hybrid DFT (HSE06) predicts that Mn incorporated on the Si sublattice (MnSi) in β-Si3N4 (#176) (charge -1, spin 2, about Cs symmetry, nucleus: N with 2 Si at 1.69 to 1.70 Å and 1 Mn at 1.85 Å, 1.85 Å from the atom with the most spin) has an integrated p spin density inside the atomic PAW sphere of -0.036 electrons. PBE0-D3(BJ) gives gaseous BiH2Et a R(Bi-H), central atom-ligand of 1.790 angstrom, a R(Bi-C), central atom-ligand of 2.263 angstrom, an IAO atomic charge at the Bi center of 0.41 e and a q_Bader(Bi), central atom of 0.85 e. DFT (r2SCAN) gives P42/nmc tetragonal Hf0.5Zr0.5O2 containing 12.5% lutetium and 12.5% tantalum on the metal sites (0 GPa, Hf12Zr12Lu4Ta4O64 quasirandom supercell, single configuration) (remark: not checked against measurements) a mean high-frequency relative permittivity of 4.87. transition-state theory with Eckart tunneling on ωB97M-V//ωB97X-D3(BJ) gives the reaction of Pt(CH3)2(CO)2 with HCl to form Pt(CH3)Cl(CO)2 and CH4 in the gas phase (remark: this method missed its lab check on rates) a log₁₀ of the rate coefficient in cm³ molecule⁻¹ s⁻¹ at 100 °C in the high-pressure limit of -25.6, a log₁₀ of the rate coefficient in cm³ molecule⁻¹ s⁻¹ at 200 °C in the high-pressure limit of -23.0, a log₁₀ of the rate coefficient in cm³ molecule⁻¹ s⁻¹ at 300 °C in the high-pressure limit of -21.3 and a log₁₀ of the rate coefficient in cm³ molecule⁻¹ s⁻¹ at 400 °C in the high-pressure limit of -20.0. transition-state theory with Eckart tunneling on ωB97M-V//ωB97X-D3(BJ) predicts that the gas-phase reaction MoO2Br2 + SiH3NHSiH3 → MoO2(N(SiH3)2)Br + HBr (second reactant: a molecular model of an imide bridge; surface modeled: silicon nitride) (remark: not checked against measurements) has a log₁₀ of the rate coefficient in cm³ molecule⁻¹ s⁻¹ at 100 °C in the high-pressure limit of -25.5, a log₁₀ of the rate coefficient in cm³ molecule⁻¹ s⁻¹ at 200 °C in the high-pressure limit of -23.4, a log₁₀ of the rate coefficient in cm³ molecule⁻¹ s⁻¹ at 300 °C in the high-pressure limit of -22.0 and a log₁₀ of the rate coefficient in cm³ molecule⁻¹ s⁻¹ at 400 °C in the high-pressure limit of -20.9. LAK on r2SCAN geometries gives a Zn atom (neighbours O at 1.97, 1.98, 2.15 and 2.20 Å; nearest metal In at 3.06 Å; 2.03 Å from the defect) at an O vacancy (charge +1; the missing O was bonded to 3 In and 1 Zn; nearest metals Zn at 2.0 Å, In at 2.1 Å, In at 2.6 Å, In at 3.1 Å and Zn at 3.6 Å) in amorphous 4:2:3 indium-gallium-zinc oxide (remark: a learned potential made the glass; it may ionize in a larger cell; this form is never the stable one in HSE06) a s-projected atomic spin population (PAW sphere) of 0.016 electrons, a p component of the local spin magnetization in the PAW sphere of 0.010 electrons and an atomic d spin population ρ_d within the PAW radius of 0.004 electrons. r2SCAN on r2SCAN+rVV10 geometries predicts that an O atom (in C12H29HfO4; bonded to C and Hf; one of 3 alike) of reacted Hf(OiPr)4 (turned into C12H29HfO4 (with H from the slab, on O)) on hydroxylated α-cristobalite SiO2(101) (single silanols, 4.9 OH/nm²) (adsorption density 0.61 nm⁻²) (remark: other products may be lower) has a net Bader charge of the oxygen atom in the ground state of -1.21 e, a QTAIM charge of O in the presence of the core hole, including the hole's charge of -0.70 e, an adsorbate Bader electron gain in the core-hole state (overstates charge transfer) of 0.11 and an initial-state O 1s CLS range over like atoms (max − min) of 0.26 eV. r2SCAN ΔSCF on r2SCAN+rVV10 geometries predicts that an F atom (bonded to Mo, and to In of the surface; one of 2 alike) of intact adsorbed MoF6 on a-InGaZnO4 with OH coverage of 6.9 nm⁻² (adsorption density 0.86 nm⁻²) (remark: its lab check passed, but had no case like this; one small patch, and a learned potential made the glass; the surface is metastable, as it has a lower form; at best metastable, as a reacted form is lower; a bond of the surface opens) has a BE(F 1s) relative to E_vac of the surface prior to adsorption (single-line experimental calibration) of 689.41 eV. PBEsol + Landauer transport gives O at the Σ3 (111)[1-10] symmetric tilt grain boundary (coherent twin) in fcc Cu (interstitial, 1.51 solute atoms per nm²) (remark: the same calculation in r2SCAN missed its lab check on pure metals' clean boundaries; may not be converged) an added area-specific resistance vs. the undoped boundary of 0.172 fΩ m², a specific resistance (resistance × area) of 0.201 fΩ m², a R̄ of 18.3 % and a Landauer conductance per unit area of 0.9109 ×10¹⁵ S/m². RPBE on r2SCAN geometries gives Cu dissolved in Mo (#229) (remark: the same calculation in r2SCAN missed its lab check on differences between solutes) an equilibrium vacancy-mechanism diffusion activation energy Q, measured from its lowest-energy site of 3.78 eV. scalar-relativistic ωB97M-V gives an isolated pair of neutral C and Tc atoms (lowest electronic state found, head-on collision, by centre-of-mass energy) (remark: not checked against measurements) a turning-point distance for a collision energy of 1 eV of 1.247 angstrom, a turning-point distance for a collision energy of 3 eV of 1.211 angstrom, a turning-point distance for a collision energy of 10 eV of 1.123 angstrom, a turning-point distance for a collision energy of 30 eV of 0.989 angstrom, a turning-point distance for a collision energy of 100 eV of 0.801 angstrom and a turning-point distance for a collision energy of 300 eV of 0.605 angstrom. harmonic transition-state theory on r2SCAN+rVV10//rev-vdW-DF2 predicts that *CH3F → *CH3 + *F on the N/Ti-terminated TiN(100) facet (remark: the same calculation in rev-vdW-DF2 missed its lab check on barriers) has a base-10 logarithm of the forward reaction rate constant in s⁻¹ at 200 °C of 7.3, a base-10 logarithm of the forward reaction rate constant in s⁻¹ at 300 °C of 8.3, a base-10 logarithm of the forward reaction rate constant in s⁻¹ at 400 °C of 9.0, a log₁₀(k_−1/s⁻¹), reverse step, per site with θ = 1 for each reacting adsorbate, T = 300 °C of -10.7 and a log10 of the reaction probability per incident gas molecule at 300 °C of -2.7.